Simulation summary

Within r2SCAN-D4/SMD//B3LYP-D4, the Si-O acid hydrolysis step in wet etching of Hf silicate with aqueous H3O⁺ (cluster model Si(OH)3-OHf(OH)3) (associative pathway, 3 additional explicit waters, etchant concentration 1 mol/L) (remark: this method missed its lab check; the change with temperature is unreliable; the metal has fewer neighbors than in many solids, so may react far more easily than its film; the metal may hold too few waters; forms with a further bridge, which can be much lower, were left out) is found to have a log10 of the Eyring rate constant per bond (s⁻¹) at 80 °C and 1 M etchant of 2.0 and a log10 of the Eyring rate constant per bond (s⁻¹) at 160 °C and 1 M etchant of 3.8.

*COH → *CO + *H on the Al/Co-terminated CoAl(110) facet was studied in harmonic transition-state theory on optB88-vdW//rev-vdW-DF2 (remark: the same calculation in rev-vdW-DF2 missed its lab check on barriers), where its log10 of the forward rate coefficient in s⁻¹ at 200 °C equals 5.2, its log10 of the forward rate coefficient in s⁻¹ at 300 °C equals 6.6, its log10 of the forward rate coefficient in s⁻¹ at 400 °C equals 7.6 and its log10 of the reverse rate coefficient in s⁻¹ per surface site at 300 °C, for unit coverages of the reacting species equals -6.7.

gaseous SeF⁺ (triplet, cation of: selenium monofluoride) was studied in ωB97M-V//ωB97X-D3(BJ) (remark: the singlet is spin-contaminated, so the true gap is probably about twice this), where its ΔE_elec(singlet − triplet) equals 0.38 eV.

Within PBE0-D3(BJ)//ωB97X-D3(BJ), the gas-phase dissociative ionization e⁻ + Mo(O)H → MoO + H⁺ + 2 e⁻ (remark: not checked against measurements) is found to have a thermodynamic threshold (T = 0 K) of 16.47 eV.

The Fe–vacancy complex (FeGa–VN) in GaN (charge +3, spin 5/2, about C3v symmetry, nucleus: Fe with 4 N at 1.90 to 2.33 Å and 3 Ga at 2.71 Å, part of the defect and with the most spin) was studied in PBEsol on HSE06 geometries, where its ∫(ρ↑ − ρ↓) dV over the atom's Voronoi cell equals 3.742 electrons.

an extra Zn atom in amorphous SiO2 of low density (charge 0, mean over cells) was studied in r2SCAN+rVV10 on r2SCAN geometries (remark: not checked against measurements; the glass is a bond-switching model), where its activation barrier for moving 10 Å from the ground-state site equals 0.27 eV.

Within r²SCAN, cleavage along a (111) plane doped with Ir at Al sites in cubic Al (space group Fm-3m, no. 225) (Ir areal density 3.63 nm⁻², i.e. 1 per 4 in-plane primitive cells, uncharged cell, interlayer spacing 2.30 Å at the cut) (remark: not checked against measurements) is found to have a relaxed work of separation W_sep (both surfaces combined) of 2.02 J m-2.

Within LAK on r2SCAN geometries, a Ga atom (neighbours O at 1.81, 1.87 and 1.88 Å; H at 1.62 Å; nearest metal Zn at 2.83 Å; 1.62 Å from the defect) at an O vacancy holding one H (charge 0; as H on metal; the missing O was bonded to 2 In and 1 Ga; nearest metals Ga at 1.7 Å, In at 2.3 Å, In at 3.3 Å, Ga at 3.5 Å and Zn at 3.7 Å) in amorphous InGaZnO4 generated with a cooling rate of 270 K/ps (remark: a learned potential made the glass; this form is never the stable one in HSE06) is found to have a local s spin magnetization inside the PAW sphere of 0.003 electrons, an atomic p spin population (PAW sphere) of 0.005 electrons and a local d spin magnetization in the PAW sphere of 0.001 electrons.

Within r²SCAN, an O atom (bonded to 4 In; 3.37 Å from the defect) at interstitial H (charge +1; as a hydroxyl; nearest metals In at 2.5 Å, In at 2.6 Å, In at 2.7 Å, In at 2.9 Å and In at 3.0 Å) in amorphous InZnO_x (In/Zn = 5/1) (remark: such values missed their lab check; a learned potential made the glass) is found to have a ¹⁷O NMR quadrupolar coupling parameter C_Q of -1.89 MHz and an electric-field-gradient (EFG) asymmetry η of 0.87.

Within PBEsol on HSE06 geometries, Fe incorporated on the Si sublattice (FeSi) in quartz (O2Si) (space group P3_221, no. 154) (charge 0, spin 2, about C2 symmetry, nucleus: Si with 4 O at 1.61 to 1.62 Å, 3.13 Å from the atom with the most spin, mean of 2 alike) is found to have a ∫(ρ↑ − ρ↓) dV over the atom's Voronoi cell of 0.017 electrons.

Within transition-state theory with Eckart tunneling on ωB97M-V//ωB97X-D3(BJ), the gas-phase reaction MoO2Br2 + Si(OOH)(OSiH3)3 → MoO2(OOSi(OSiH3)3)Br + HBr (second reactant: a molecular model of a hydroperoxide; surface modeled: silica) (remark: not checked against measurements; another of the model's groups binds in the highest saddle, which may lie too low) is found to have a log10(k∞/cm³ molecule⁻¹ s⁻¹) at 100 °C of -21.2, a log10(k∞/cm³ molecule⁻¹ s⁻¹) at 200 °C of -20.3, a log10(k∞/cm³ molecule⁻¹ s⁻¹) at 300 °C of -19.7 and a log10(k∞/cm³ molecule⁻¹ s⁻¹) at 400 °C of -19.2.

the gas-phase reaction [BaI2]2 → 2 BaI2 was studied in a collision-limit estimate on ωB97M-V//PBE0-D3(BJ) (remark: not checked against measurements), where its upper-limit estimate of log10(k∞ / s⁻¹) at T = 200 °C equals -4.8, its upper-limit estimate of log10(k∞ / s⁻¹) at T = 300 °C equals -0.4 and its upper-limit estimate of log10(k∞ / s⁻¹) at T = 400 °C equals 2.6.